Simulation summary

Bi2TeS2 (R-3m), (0001) surface by r²SCAN -> ionization energy 6.40 eV
HgZnO2 (I-4m2), (100) surface by r2SCAN+rVV10 -> ionization energy 5.50 eV
tetragonal KSrP (potassium strontium phosphide) (P4/nmm, no. 129), (001) face by r2SCAN+rVV10 -> ionization energy 2.40 eV
Cs2BaW2O8 (R-3m), (0001) surface by r²SCAN -> ionization energy 5.34 eV
monoclinic B6O7N5H11 (P21, no. 4), (10-1) face by r2SCAN+rVV10 -> ionization energy 6.29 eV
Ba3Ti2O7 (Fmm2), (100) surface by r²SCAN -> ionization energy 3.38 eV
monoclinic Cs4Tl2Ti2O7 (cesium thallium titanium oxide) (P21/c, no. 14), (101) face by r²SCAN -> ionization energy 3.47 eV
triclinic SrBrF5 (P-1, no. 2), (100) face by r²SCAN -> ionization energy 7.73 eV
orthorhombic NaZnSb (sodium zinc antimonide) (Pbca, no. 61), (001) face by r²SCAN -> ionization energy 2.70 eV
BiBO3 (R-3c), (10-14) surface by r2SCAN+rVV10 -> ionization energy 5.85 eV
rhombohedral ScSb3Te6 (R-3m, no. 166), (0001) face by r2SCAN+D4 -> ionization energy 5.33 eV
rhombohedral Cd3TeO6 (R-3, no. 148), (11-20) face by r²SCAN -> ionization energy 6.02 eV
tetragonal PbBiZrNbO7 (P41, no. 76), (100) face by r²SCAN -> ionization energy 6.13 eV
C2ON2 (Pbcn), (100) surface by r²SCAN -> ionization energy 9.00 eV
orthorhombic RbTlSnTeS2 (Pnma, no. 62), (001) face by r2SCAN+rVV10 -> ionization energy 4.43 eV
MgCN2 (I-42d), (100) surface by r2SCAN+rVV10 -> ionization energy 4.42 eV
ZnSn3O4 (Fm-3m), (111) surface by r²SCAN -> ionization energy 4.45 eV
orthorhombic Ra2SiO4 (Pnma, no. 62), (001) face by r²SCAN -> ionization energy 3.96 eV
Zn4Sb2Te3 (P2221), (210) surface by r2SCAN+rVV10 -> ionization energy 5.06 eV
CsSrBi (P4/nmm), (001) surface by r²SCAN -> ionization energy 2.39 eV
tetragonal NaLiCa4Sb2O2 (P-4m2, no. 115), (001) face by r2SCAN+rVV10 -> ionization energy 2.11 eV
rhombohedral CaZrO3 (calcium zirconium oxide) (R-3, no. 148), (0001) face by r²SCAN -> ionization energy 4.39 eV
zircon-type BiVO4, (100) face by r2SCAN+rVV10 -> ionization energy 7.63 eV
tetragonal Bi5O5ICl4 (P4/ncc, no. 130), (001) face by r2SCAN+rVV10 -> ionization energy 7.38 eV
orthorhombic MgSiN2 (Pna21, no. 33), (100) face by r²SCAN -> ionization energy 5.04 eV
tetragonal TiTa2O4N2 (P42/mnm, no. 136), (110) face by r²SCAN -> ionization energy 7.16 eV
orthorhombic Nb3O7F (Cmm2, no. 35), (100) face by r²SCAN -> ionization energy 7.48 eV
rhombohedral K2PdPt3S6 (potassium palladium platinum sulfide) (R-3m, no. 166), (0001) face by r2SCAN+rVV10 -> ionization energy 3.38 eV
Cs4MgBi2 (Pbca), (111) surface by r²SCAN -> ionization energy 2.23 eV
Y2SnS5 (Imm2), (010) surface by r²SCAN -> ionization energy 6.92 eV
rhombohedral Bi2Hg3O6 (bismuth mercury oxide) (R-3c, no. 167), (01-15) face by r2SCAN+rVV10 -> ionization energy 5.56 eV
alpha-KrF2, (110) face by r2SCAN+rVV10 -> ionization energy 8.51 eV